First-principles data

BLYP gives a neutral Cd vacancy in defect chalcopyrite CdGa2Se4 [I-4] (35-atom cell, from the pure elements) (remark: doubtful: it includes the strain energy of another functional's geometry) a defect formation energy of 2.33 eV.